Al2Ti5C3 MAX phase (biaxially strained by -1% in the (0001) plane) was studied in DFT-PBE, where its volume equals 13 Å³/atom.

Ca2SnPBr3 [P4/mmm] was studied in r2SCAN+rVV10, where its volume equals 29 Å³/atom.